In<sub>2</sub>Ni<sub>3</sub>Se<sub>2</sub> (R-3m), spin-orbit: if heavy | r²SCAN | 300 K resistivity of 8-nm-wide square nanowires from r2SCAN, corrected for spin-orbit interaction where applicable: 50.2 μΩ cm
rocksalt NTi (Fm-3m) | anisotropic Eliashberg theory in r2SCAN | superconducting transition temperature from anisotropic Eliashberg theory with the r2SCAN functional: 12.1 K; vs experiment: superconducting temperature = 5.5 K (NaCl structure, approximate)